Simulation summary

When a tungsten dopant on a hafnium site neighboring a magnesium dopant on a hafnium site (W_Hf–Mg_Hf) in monoclinic hafnium(IV) oxide (charge -2, spin 1, about C1 symmetry, nucleus: W with 7 O at 1.96 to 2.22 Å, part of the defect and with the most spin) is calculated with HSE06 (remark: transition-metal guests' couplings missed their lab check; much of the isotropic part may be the PAW potential's error; the PAW potential made test molecules' isotropic parts too large; the orbital term is left out, and may be large; the isotropic part lacks core polarization; in a test radical the isotropic part was over 25% off the all-electron value), the principal ¹⁸³W hyperfine coupling constant (smallest in magnitude) is -155 MHz, the principal ¹⁸³W hyperfine coupling constant (second largest in magnitude) is -176 MHz and the largest-magnitude principal value of the ¹⁸³W hyperfine tensor is -197 MHz.